HSE06 ΔSCF on r²SCAN+rVV10 geometries run on amorphous InGaZnO4 with 6.9 OH per nm², surface Zn atom (bonded to 4 O; 2.6 Å below the adsorbate-free surface's top heavy atom) beside intact adsorbed ZnCl2, coverage 0.86 per nm² (remark: its lab check passed, but had no case like this; one small patch, and a learned potential made the glass; the surface is metastable, as it has a lower form; its calibration, in a metal, may not carry over; a bond of the surface opens) finished: core-level Zn 2p3/2 binding energy (from the vacuum level of the adsorbate-free surface, calibrated to one measured line) = 1026.02 eV
r²SCAN+rVV10 run on HfO2(-111) (monoclinic, clean surface), C atom (in C4F5; bonded to 2 F and C) of reacted hexafluorobutadiene (split into C4F5 (on Hf and O) and F (on Hf)), coverage 0.76 per nm² (remark: other products may be lower) finished: shortest bond length C-F = 1.30 Å, longest bond length C-F = 1.31 Å, bond length C-C = 1.30 Å, height above the adsorbate-free surface's top heavy atom = 4.0 Å
r²SCAN+rVV10 run on Hf substituting for Al at the 180° domain wall on (21-30) in wurtzite AlN, an IDB* with a kink every 2½ cells, whose step moves those kinks, at -2% biaxial strain across the polar axis, charge +1, one defect per 81 Å² of wall (remark: not checked against measurements) finished: barrier for the same area of wall without the defect = 1.251 eV
LDA run on Nd-doped wurtzite GaN with Nd on 25% of cation sites, stress-free, one quasi-random Ga36Nd12N48 cell (remark: not checked against measurements) finished: electromechanical coupling kt² = 4.7 %
transition-state theory on PBE0-D3(BJ) run on gas-phase reaction Sc(NMe2)3 + NH3 → Sc(NH2)(NMe2)2 + HNMe2 (remark: not checked against measurements; the saddle lies below the separated products; the reactants first form a complex; the barrier from the reactants' complex may be much higher; at the collision or kT/h limit) finished: log10 of the rate per molecule in s⁻¹ under 100 Pa of the co-reactant (400 °C) = 6.9
ωB97M-V//ωB97X-D3(BJ) run on gaseous GeMe2(iPr), name: isopropyldimethylgermanium finished: change in the cation's energy on relaxing from the neutral's geometry = -0.94 eV, change in the anion's energy on relaxing from the neutral's geometry = -0.70 eV
r²SCAN+rVV10 run on 4H-SiC (000-1) surface with the remaining sites H-covered, reaction PH2* → PH* + H* (decomposition of an adsorbed fragment; the group's H moves to a surface C atom that is two bonds from its site) at two neighbouring top atoms (C-PH2 and bare C), 0.98 nm² cell (remark: this method missed its lab check on barriers) finished: activation barrier = 0.51 eV, reverse barrier = 1.46 eV
r²SCAN+rVV10//rev-vdW-DF2 run on CH3NCCH2* → CH2CNCH2* + H* step on the Si-terminated IrSi(011) slab (axes b < a < c) (remark: the same calculation in rev-vdW-DF2 missed its lab check) finished: activation barrier from the adsorbed reactant = 1.65 eV, energy of the transition state relative to the gas-phase reactant = -1.43 eV
r²SCAN+rVV10//rev-vdW-DF2 run on W(CH3)2* → W(CH3)* + CH3* on Si-terminated tetragonal WSi2(112) (remark: this method puts whole depositions too far uphill) finished: reaction energy (each species adsorbed separately) = -0.51 eV
optB88-vdW//PBE0-D3(BJ) run on the gas-phase reaction WOBr → WBr + O (remark: not checked against measurements) finished: reaction enthalpy at 298 K = 771.1 kJ/mol
scalar-relativistic r²SCAN run on isolated neutral In–Te atom pair, lowest electronic state found, positive if the Te end is positive finished: dipole moment (2.4 Å apart) = -2.80 D
RPBE//rev-vdW-DF2 run on decomposition of the SiN adsorbate to N and Si adatoms on iridium (111) (remark: not checked against measurements) finished: reaction energy (each species adsorbed separately) = -0.61 eV
ωB97X-D3(BJ) run on gaseous Fe(CO)3(NCMe), name: (acetonitrile)tricarbonyliron finished: zero-point energy = 1.931 eV
LC-ωPBE-D3(BJ)/SMD//B3LYP-D4 run on the aqueous cleavage of the Ga-As bond of Ga(OH)2(H2O)-AsH2 (a cluster model of GaAs) by HBr, 3 further explicit waters, etchant at 1 mol/L, its parts already together, a path on which the metal first binds the new group (remark: this method missed its lab check; includes the metal's uptake of water; the metal may hold too few waters) finished: Gibbs energy of the reactant complex relative to the separated reactants (25 °C) = -23.1 kJ/mol, Gibbs energy of the first transition state relative to the separated reactants (Ga-Br forms, 25 °C) = -9.4 kJ/mol, Gibbs energy of the first intermediate relative to the separated reactants (with the bond whole and a new group other than water on the metal, 25 °C) = -46.8 kJ/mol, Gibbs energy of the second transition state relative to the separated reactants (H transfer, 25 °C) = 18.5 kJ/mol, Gibbs energy of the second intermediate relative to the separated reactants (with the bond whole and a new group other than water on the metal, 25 °C) = -21.6 kJ/mol, Gibbs energy of the product complex relative to the separated reactants (25 °C) = -34.2 kJ/mol
rev-vdW-DF2//r²SCAN+rVV10 run on AlMe3 adsorbed on fluorinated β-Ga2O3(010), with 2.9 terminal F and 8.7 bridging F per nm², coverage 0.73 per nm², intact (remark: not checked against measurements; partly dissociated, with a bond stretched by over 18%; the surface is metastable, as it has a lower form; at best metastable, as a reacted form is lower in r2SCAN+rVV10) finished: adsorption energy (against half a free Al2Me6 molecule) = -1.43 eV
RPBE//rev-vdW-DF2 run on elementary step CCCCC* + * → CCCC* + C* on Mo(110) finished: activation barrier from the adsorbed reactant = 0.85 eV
PBEsol + non-self-consistent spin-orbit coupling on rescaled r²SCAN geometries run on NbP [I41md], free-standing 0.44 nm thick (112) film, 4 atomic layers, unlike faces with the top one Nb-terminated, 300 K, current along [11-1] (remark: not checked against measurements; very sensitive to the Fermi level) finished: ballistic conductance per width (Fermi level shifted by -0.2 eV) = 3.59 G₀/nm, ballistic conductance per width (Fermi level shifted by -0.1 eV) = 1.56 G₀/nm, ballistic conductance per width (Fermi level shifted by +0.1 eV) = 1.49 G₀/nm, ballistic conductance per width (Fermi level shifted by +0.2 eV) = 2.66 G₀/nm
r²SCAN+rVV10//rev-vdW-DF2 run on Al(CH3)F2 on the Al-terminated (100) surface of RuAl (remark: the same calculation in rev-vdW-DF2 missed its lab check) finished: adsorption energy (negative if bound) = -2.73 eV, formation energy (against Al(s), CH4(g), HF(g) and H2(g)) = -4.75 eV
harmonic transition-state theory on RPBE//rev-vdW-DF2 run on reaction Rh(acac)* → Rh* + acac* on Rh(111), acac: acetylacetonate (remark: the saddle has no imaginary mode on a rigid slab) finished: log10 of the forward rate constant in s⁻¹ (200 °C) = 3.1, log10 of the forward rate constant in s⁻¹ (300 °C) = 4.7, log10 of the forward rate constant in s⁻¹ (400 °C) = 5.8, log10 of the backward rate constant in s⁻¹ (300 °C, per site at unit coverages) = 10.1
scalar-relativistic LDA run on isolated neutral P–W atom pair, lowest electronic state found, spin-unrestricted (remark: unlike r2SCAN's) finished: net number of unpaired spins (1.3 Å apart) = 3
RPBE run on Si [Fd-3m], ordered alloy formed by replacing 1 out of every 16 Si atoms with C, neutral Si15C cell of symmetry F-43m, in shear on (111) along [11-2], other stresses relaxed finished: true shear stress (at 1.4% shear strain) = 0.78 GPa, true shear stress (at 3.5% shear strain) = 1.88 GPa, true shear stress (at 7% shear strain) = 3.54 GPa, true shear stress (at 10.5% shear strain) = 4.92 GPa, true shear stress (at 14% shear strain) = 5.85 GPa, true shear stress (at 17.5% shear strain) = 6.58 GPa
r²SCAN ΔSCF on r²SCAN+rVV10 geometries run on hydroxylated α-Al2O3(0001), with 15.3 bridging OH per nm², Si atom (bonded to 2 H, and to O of the surface) of intact adsorbed SiH2, coverage 0.73 per nm² (remark: its lab check passed, but had no case like this) finished: core-level Si 2p3/2 binding energy (from the vacuum level of the adsorbate-free surface, calibrated to one measured line) = 104.13 eV
HSE06 run on O_i point defect near the interface of a-HfO2 on a-SiO2, 0.7 Å into the amorphous SiO2 from interface 2, bonded to 1 Hf + 1 Si at charge 0, bonded to 2 Hf + 1 Si at charge -2 (remark: one site in one model; a metastable level; its depth differs with its charge; this method missed its lab check) finished: transition level above valence band of amorphous HfO2 (-1/-2) = 1.63 eV, transition level below conduction band of amorphous HfO2 (-1/-2) = 3.92 eV, transition level above valence band of amorphous SiO2 (-1/-2) = 2.11 eV, transition level below conduction band of amorphous SiO2 (-1/-2) = 5.37 eV
r²SCAN+rVV10 run on polar orthorhombic (Pca21) HfO2 with N on 3.12% of the anion sites and compensating vacancies on 1.56% of the O sites, (111) film at 0% biaxial strain, Hf32O61N2 cell (remark: not checked against measurements) finished: calculated band gap (counting any defect levels) = 3.80 eV
HSE06 run on B4 ZnO, Mg_Zn–V_Zn, charge 0, spin 1, about C1 symmetry, nucleus: O with 3 Zn at 2.01 Å, with the most spin finished: isotropic ¹⁷O hyperfine coupling a = -27.4 MHz, axial ¹⁷O hyperfine coupling b (A∥ = a + 2b) = -62.3 MHz, quadrupole coupling eQVzz/h of ¹⁷O = -13.1 MHz, field-gradient asymmetry η = 0.01, net spin on the atom (in its Voronoi cell) = 0.849 electrons, net s spin on the atom (in its PAW sphere) = 0.013 electrons
r²SCAN ΔSCF run on amorphous In-Ga-Zn-O (In:Ga:Zn = 2:2:1), random atom, defect-free (remark: not checked against measurements; a learned potential made the glass) finished: core-level O 1s binding-energy shift (relative to its element's mean in the defect-free film, mean over 64 sites) = 0.00 eV, core-level O 1s binding-energy shift (relative to its element's mean in the defect-free film, lowest of 64 sites) = -0.83 eV, core-level O 1s binding-energy shift (relative to its element's mean in the defect-free film, highest of 64 sites) = 0.91 eV, scatter (1σ) of the core-level O 1s binding-energy shift (over 64 sites) = 0.44 eV, core-level O 1s binding-energy shift (relative to its element's mean in the defect-free film, mean over the 11 sites where it's bonded to 2 In and 1 Ga) = -0.11 eV, core-level O 1s binding-energy shift (relative to its element's mean in the defect-free film, mean over the 5 sites where it's bonded to 2 In, 1 Ga and 1 Zn) = -0.06 eV
PBEsol + Boltzmann transport with a constant relaxation time run on La3Pt4Zn4 [Immm], r2SCAN structure, axes a < b < c (remark: the same calculation in r2SCAN missed its lab check on Hall coefficients for a constant mean free path; the mean Hall coefficient's sign depends on the scattering that is assumed; so anisotropic that a polycrystal's value can lie far from the mean) finished: ordinary weak-field Hall coefficient at 295 K (negative if electron-like) (field along a) = 5.84 ×10⁻¹⁰ m³/C, ordinary weak-field Hall coefficient at 295 K (negative if electron-like) (field along b) = -0.377 ×10⁻¹⁰ m³/C, ordinary weak-field Hall coefficient at 295 K (negative if electron-like) (field along c) = -0.044 ×10⁻¹⁰ m³/C, ordinary weak-field Hall coefficient at 295 K (negative if electron-like) (averaged over directions) = 1.80 ×10⁻¹⁰ m³/C
r²SCAN+SOC run on thiospinel CuZr2S4, r2SCAN structure finished: mean Fermi velocity = 4.59 ×10⁵ m/s
ωB97X-D3(BJ) run on gaseous TaCl4(NH2), name: amidotetrachlorotantalum finished: Hirshfeld charge on the Ta atom = 0.64 e, least positive Hirshfeld charge on one Cl atom = -0.16 e, most positive Hirshfeld charge on one Cl atom = -0.13 e, Hirshfeld charge on the amido ligand = -0.05 e
r²SCAN ΔSCF on r²SCAN+rVV10 geometries run on bare (111)-oriented copper surface, surface Cu atom (bonded to 9 Cu, and to Cl of the adsorbate; level with the adsorbate-free surface's top heavy atom; one of 6 alike) beside reacted SOCl2 (split into OS (on Cu) and 2 × Cl (on Cu)), coverage 1.14 per nm² (remark: other products may be lower) finished: core-level Cu 2p3/2 binding energy (from the Fermi level, calibrated to one measured line) = 932.63 eV, core-level Cu 2p3/2 binding-energy shift (relative to the substrate's own line) = -0.18 eV, initial-state part of the Cu 2p3/2 shift (relative to the substrate's own line) = -0.37 eV, final-state (screening) part of the Cu 2p3/2 shift (relative to the substrate's own line) = 0.19 eV
RPBE//rev-vdW-DF2 run on NiSi(100) [Pnma], outer planes as cut: Ni/Ni/Si/Si at depths of 0.0/0.1/1.0/1.7 Å, axes: 5.2 × 3.4 × 5.6 Å (remark: not checked against measurements) finished: work function = 4.56 eV; vs measured: NiSi (Pnma): work function = 4.82 eV
r2SCAN run on (Mg, Zr)-codoped w-GaN with Mg on 8.33% and Zr on 8.33% of cation sites, stress-free, one quasi-random Ga40Mg4Zr4N48 cell (remark: not checked against measurements) finished: static permittivity perpendicular to c (at fixed strain) = 10.22, static permittivity along c (at fixed strain) = 12.40